Calculated properties

Ti6Nb3FeCo2 (Cmmm) by PET-OMat-S (machine-learned potential) -> energy of formation -0.17 eV per atom
Cu2PdHf2 (P4/mbm), (100)-oriented surface, 6.8 Å thick film by HSE06 -> density of states within about 0.2 eV of the Fermi level 0.652 states/eV per atom
ScRa2SbO6 (Fm-3m) by revTPSS -> volume 14.5 Å³ per atom
ZnCu4Ca2Ge3 (P-4m2), Al substituting for Zn, 1 of 4 replaced by vdW-DF2 (remark: doubtful: it includes the strain energy of another functional's geometry) -> substitution energy -0.37 eV
BaPd2Ge (P63/mmc), neutral Pd-on-Ge antisite, 32-atom cell, from the pure elements by r2SCAN+SOC (remark: doubtful: it includes the strain energy of another functional's geometry) -> defect formation energy 0.83 eV
AlB2-type ScB2 by r²SCAN -> density of states within about 0.4 eV of the Fermi level 0.274 states/eV per atom
C15 V2Ta (Fd-3m), Sb substituting for Ta, 1 of 8 replaced by r²SCAN -> substitution energy 0.22 eV
Ba3Au4Al4 (I-42m), neutral Au interstitial, 33-atom cell by TASK -> density of states within about 0.4 eV of the Fermi level 0.459 states/eV per atom